DFT results

Task: estimate the r2SCAN+rVV10//rev-vdW-DF2 result for the reaction Nb(N(CH3)2)5(g) + 2 SiHCl3(g) → NbSi2(s) + 5 CH3NCH2(g) + 1/2 H2(g) + 6 HCl(g) (remark: this method missed its lab check, putting depositions too far uphill).
Answer: electronic reaction energy 10.37 eV, reaction free energy with each gas at 1 bar (200 °C) 3.46 eV, reaction free energy with each gas at 1 bar (300 °C) 2.20 eV and reaction free energy with each gas at 1 bar (400 °C) 0.95 eV

Task: estimate the PBE0-D3(BJ) result for the gas-phase reaction Pd(acac)2 + H2O → Pd(OH)(acac) + Hacac (acac: acetylacetonato) (remark: not checked against measurements).
Answer: reaction enthalpy at 298 K 170.7 kJ/mol and reaction entropy at 298 K and 1 bar 74 J/(mol K)

Q: What does r2SCAN-D4//PBE0-D3(BJ) give for the gas-phase reaction Ni(dmap)2 + H2 → NiH(dmap) + Hdmap (dmap: 1-dimethylamino-2-propoxo) (remark: not checked against measurements; a ground state's spin is unsure)?
A: The reaction enthalpy at 298 K is 170.6 kJ/mol.

Task: estimate the r2SCAN+rVV10 result for the reaction SbH3(g) → SbH2* + H* (dissociative adsorption) at the two atoms of one dimer (bare Si and bare Si) on otherwise chlorine-terminated Si(001)-2×1 surface (2.36 nm² cell).
Answer: zero-point correction to the activation barrier (from the adsorbed state) -0.07 eV, zero-point correction to the transition-state energy (relative to the separated reactants) 0.00 eV, zero-point correction to the adsorption energy before reaction 0.07 eV and zero-point correction to the reaction energy (from the separated reactants to the product) 0.09 eV